Compound & Space group & Case & Functional & Remark & Result \\
\hline
hydroxylated α-Al2O3(0001), with 15.3 bridging OH per nm² & - & reaction O-H* + O-Al(OMe)2* → (O)2Al(OMe)* + MeOH (later ligand exchange; following O-H* + Al(OMe)3 → O-Al(OMe)2* + MeOH; the grafted Al is bonded to one O and two OH of the surface), 1.37 nm² cell & RPBE//r2SCAN+rVV10 & r2SCAN+rVV10 missed its lab check on barriers & energy barrier 0.37 eV; transition-state energy relative to the adsorbed products 0.68 eV; overall Ea (max. rise from any state to a later state, incl. desorption) 0.37 eV \\
a single Sb adatom at a close-packed step of V(110) & - & - & transition-state theory on r2SCAN+rVV10 with PBEsol's prefactor & this method missed its lab check on barriers & step-down hop rate per path at 25 °C 3.3e-09 s⁻¹; step-down hop rate per path at 100 °C 5e-05 s⁻¹; step-down hop rate per path at 250 °C 2.9 s⁻¹; step-down hop rate per path at 400 °C 1300 s⁻¹ \\
W(001)/orthorhombic Hf₀.₅Zr₀.₅O₂/W(001) stack & - & O atom (bonded to 2 Hf at 2.09 to 2.10 Å and 2 Zr at 2.16 to 2.49 Å; 2.4 Å from the defect's centre; 3.5 Å into the orthorhombic Hf0.5Zr0.5O2 from the electrode's outer plane that the polarization points towards) at an O vacancy (4.1 Å into the orthorhombic Hf0.5Zr0.5O2 from the electrode's outer plane that the polarization points towards) in a stack & r2SCAN ΔSCF & atoms' shifts narrowly missed their lab check; one small model of the interface; the shift's zero is unsure by a few tenths of an eV & O 1s core-level binding-energy shift relative to the mean line 3 to 5.5 Å from the metal in the defect-free orthorhombic Hf₀.₅Zr₀.₅O₂ 0.23 eV \\
In-Ga-Zn oxide (amorphous, 5:1:3 metal atomic ratio) & - & O atom (bonded to 4 In; 3.17 Å from the defect) at interstitial H (charge -1; as a hydroxyl; nearest metals In at 2.5 Å, In at 2.6 Å, In at 2.6 Å, Ga at 2.7 Å and Zn at 3.0 Å) & HSE06 on r2SCAN geometries & such values missed their lab check; a learned potential made the glass; it may ionize in a larger cell; metals trap two of the electrons, and in HSE06 such forms are almost never as stable as charge +1 & ¹⁷O quadrupolar coupling constant C_Q -3.06 MHz \\
β-trisilicon tetranitride & - & complex formed by Si-site Al and the N vacancy (AlSi–VN), 3-fold Si-coordinated N site, mean distance 1.73 Å, total magnetic moment 0 μB for q = +2 and 1 μB for q = +1 & r2SCAN & one charge is never the lowest (negative U) & mass-weighted lattice relaxation ΔQ between the +2 and +1 charge states 4.18 amu^½ Å; maximum atomic displacement between charge states +2 and +1 0.47 Å \\
bare Ru(0001) surface & - & loss peak (mostly the C-H stretch of CH3 bonded to N; the 3rd highest in wavenumber of 3 such) in the infrared difference spectrum (after less before, reacting groups only, field normal to the surface, 20 cm-1 line width) of the step NMe2* → NMe* + CH3* (earlier: NMe2 is adsorbed alone), lateral cell size 1.0 nm² & r2SCAN+rVV10 & not checked against measurements; the product may have lower forms & lost infrared intensity, normalised to one cell and quoted for a single line of matching height 10 km/mol \\
silicon-rich hydrogenated amorphous silicon nitride (SiN:H) with 13% H (modelled as Si52N56H16) & - & reaction Si-Si + HCl → Si-Cl + H-Si of one molecule with one Si-Si bond, at one 2.43 Å bond picked for a low transition state, with the attacked Si bonded to 3 N and 1 Si, and the leaving Si to 1 H, 2 N and 1 Si at angles of 106°, 110° and 117° to the bond & PBE0-D3(BJ) on r2SCAN+rVV10 geometries & the glass is a bond-switching model; the highest of 2 saddles; the attacked bond doesn't fully break; a higher saddle may lie on the way & theoretical Γ-point band gap of the cell at the transition state 3.62 eV \\
rock-salt MgO with 8 Be for Mg in 16 formula units & - & one quasi-random cell, stress-free, space group P1, pseudocubic axes a ≤ b ≤ c, single domain at 0 K and fixed strain & PBEsol & not checked against measurements; the rock-salt cell is probably only metastable; the rock-salt cell is far from its ideal form; r2SCAN+rVV10 misses the rise in permittivity seen in real (Be,Mg)O films & a-axis relative permittivity between −1 and +1 MV/cm 9.75; induced dipole moment per unit volume along a at 1 MV/cm (stiffer bias polarity) 0.77 μC/cm²; stored energy density at 1 MV/cm along a (stiffer field polarity) 0.39 J/cm³; induced polarization P_ind (1 MV/cm, E ∥ a, softer sense) 0.78 μC/cm²; energy storage density (ESD) at 1 MV/cm in the softer of the ±a directions 0.39 J/cm³ \\
NbSi₂ (niobium disilicide) & P6₂22 & self-supporting film (orientation (0001), thickness 1.76 nm), 8-layer slab & RPBE on rescaled r2SCAN geometries & not checked against measurements & energy per atom relative to the bulk crystal at 0 K 0.222 eV per atom; surface excess energy based on nominal area at 0 K 2.10 J/m² \\
gaseous WCl4(OiPr)2 & - & name: tetrachlorodiisopropoxotungsten & r2SCAN-D4//ωB97X-D3(BJ) & not checked against measurements; the ion is at best metastable & adiabatic IP 9.01 eV \\
anatase titanium(IV) oxide & - & Ti-site Ni (NiTi), charge +1, spin 1/2, about Cs symmetry, nucleus: Ti with 6 O at 1.93 to 1.98 Å, 5.55 Å from the atom with the most spin & PBEsol on HSE06 geometries & hardly checked against measurements for such a metal; a lower, rearranged state exists & isotropic part of the ⁴⁷Ti hyperfine tensor 0.48 MHz; A_dip(⁴⁷Ti) (A∥ = A_iso + 2A_dip) 0.10 MHz \\
3C-carborundum & F-43m & complex formed by Si-site Al and C-site B (AlSi–BC), 3C polytype, charge -1, spin 1/2, about C3v symmetry, nucleus: Si with 4 C at 1.87 to 1.89 Å, 4.66 Å from the atom with the most spin, mean of 3 alike & PBEsol on HSE06 geometries & - & Voronoi atomic spin population ρ 0.007 electrons \\
isolated Ti adatom at a close-packed step edge of Ta(110) & - & - & PBEsol & functionals disagree on its spin & first-neighbor distance to Ta at the foot of the step 2.59 Å; QTAIM charge at the foot of the step 0.54 e; absolute value of the Hirshfeld magnetic moment at the step's foot 0.00 μ_B \\
ligand-exchange equilibrium [Mn(C₂H₈N₂)(H₂O)₄]²⁺ + C₂H₈N₂ ⇌ [Mn(C₂H₈N₂)₂(H₂O)₂]²⁺ + 2 H₂O in water & - & ligand, in any protonation state: ethylenediamine & ωB97M-V/SMD//B3LYP-D4 with 12 explicit outer waters & this method missed its lab check; the method's mean absolute error on like measurements is 2.5 log units; a structure keeps a stray imaginary mode & decadic logarithm of the complexation constant at 25 °C 5.1; standard Gibbs free energy of reaction at 25 °C -29.3 kJ/mol \\
CH₃OH* → CH₃* + OH* on N(CH₃)₂-precovered Mo(321) (3.6 N(CH₃)₂/nm²) & - & simulation cell of 1.11 nm² in the surface plane & rev-vdW-DF2 & this method missed its lab check on clean surfaces' barriers & activation barrier relative to the adsorbed reactant 0.72 eV; reverse Ea relative to isolated adsorbed products 2.90 eV; saddle-point energy with respect to the gaseous reactant 0.36 eV; TS energy shift, covered minus clean surface, gas-referenced 0.61 eV \\
B diffusion along the coincidence interface of Ru(0001) with Ta-terminated WC-type TaN(0001) & - & 16:13 lattice match, 13.9° rotation, strains of 2.2% and 2.2% in TaN & PBEsol & the same calculation in r2SCAN missed its lab check; an idealized interface & activation energy Q for diffusion parallel to [2-1-10], incl. any defect formation 2.76 eV; activation energy Q for diffusion parallel to [01-10], incl. any defect formation 2.76 eV; activation energy difference relative to bulk diffusion, along the easiest direction 0.95 eV; Qgb,min − Q_bulk + E_seg -0.78 eV \\
one gallium atom on free-standing monolayer 1H-MoSe₂ with oxygen in place of one selenium of the upper face & - & adsorbed from above & r2SCAN+rVV10 & this method missed its lab check & vertical displacement from the sheet midplane, upward positive 2.99 Å \\
wurtzite beryllium monoxide & - & complex formed by Be-site B and Be-site B (BBe–BBe), defect charge -1, C1 point symmetry & HSE06 at r2SCAN's lattice & - & defect bond length d_B-O (shortest) 1.438 Å; ⟨d(B–O)⟩ (2 neighbors, defect B with the larger minimum B–O distance) 1.509 Å \\
fivefold site on the (01-12) surface of CrF₃ & - & reaction Cr(acac)* + F* + Sn(acac)2(g) → Cr(acac)2* + SnF(acac)(g) at a top Cr atom (originally bonded to 5 F), lateral cell area of 1.27 nm² & HSE06-D3(BJ)//r2SCAN+rVV10 & not checked against measurements; a state may be metastable; crowded by its periodic images & ΔE of ligand uptake -0.50 eV \\
amorphous Ga-Zn oxide (Ga:Zn = 2:1) & - & Ga atom (bonded to 4 O; 3.59 Å from the defect) at an O vacancy with one H 2.8 Å away (charge -1; as H on metal; the missing O was bonded to 2 Ga and 1 Zn; the metals nearest to the vacant site are Ga at 1.5 Å, Ga at 1.5 Å, Zn at 2.6 Å, Ga at 3.5 Å and Zn at 3.5 Å) & HSE06 on r2SCAN geometries & such values missed their lab check; a learned potential made the glass; metals trap two of the electrons & gallium-71 quadrupolar coupling C_Q -31.3 MHz \\
interstitial H at the Σ5 (210)[001] symmetric tilt grain boundary in fcc Cu & - & one H atom per 0.14 nm² of boundary, pulled along its normal at 0 K with the lateral lattice held, 30-site bicrystal 3.6 Å across at its narrowest with boundaries 12 Å apart & PBEsol & not checked against measurements; usually a few % past an instability & maximum normal stress in a first-principles tensile test 17.0 GPa \\
TiSi₂(111) surface reaction SiHCl₃* → SiCl₃* + H* (C54 structure, Si-terminated slab, 5.9 at./nm² of preadsorbed I) & - & simulation cell of 1.36 nm² in the surface plane & rev-vdW-DF2 & this method missed its lab check on clean surfaces' barriers; the layer has a lower arrangement that the search missed; the barrier may be too high, as the path starts above the reactants' lowest state; the surface itself rearranges; the layer rearranges into a higher form than its reference, and a lower one may exist & activation barrier relative to the adsorbed reactant 1.39 eV; saddle-point energy with respect to the gaseous reactant 1.01 eV \\
the gas-phase ion-pair formation e⁻ + Fe(CO)3(N2) → Fe(CO)2(N2)⁻ + CO⁺ + e⁻ & - & - & CCSD(T)//ωB97X-D3(BJ) & not checked against measurements; some of this molecule's thresholds have a large triples correction; spin-contaminated & thermochemical threshold at 0 K 14.41 eV \\
Se-for-As substituted dangling-bond site (one As, one Ga and one In back-bond) near the interface of Al₂O₃ on the As-terminated In₀.₅Ga₀.₅As(001) surface & - & 1.3 Å deep in In₀.₅Ga₀.₅As, measured from interface 2, its As-terminated (001) bottom face adjoining Al₂O₃ & r2SCAN & one site in one model; not checked against measurements & passivation reaction energy (negative if exothermic) exchanging atoms with trigonal Se and grey As (Fermi level at mid-gap of In0.5Ga0.5As) -0.78 eV \\